Calculated properties

## hafnon (hafnium silicate), pair made of a fluorine substitutional on oxygen and an oxygen vacancy defect (FO–VO), charge state +1
r²SCAN results
remark: such values missed their lab check; the frozen core may make Si's shifts 10 to 20% too large
defect-induced change in the 2p binding energy of one silicon atom 0.9 Å from the center of the defect (initial-state model, relative to the perfect crystal): 0.41 eV